LAK on r2SCAN geometries run on amorphous InGaZnO4 of low density (5.53 g/cm³), O atom (bonded to 1 In, 1 Ga and 1 Zn; 3.05 Å from the defect) at interstitial H (charge -1; as H on metal; nearest metals In at 1.9 Å, In at 2.3 Å, Ga at 3.2 Å, In at 3.2 Å and In at 3.3 Å) (remark: such values missed their lab check; a learned potential made the glass; usually not the lowest form at this charge) finished: ¹⁷O quadrupole coupling C_Q (eQV_zz/h) = 4.78 MHz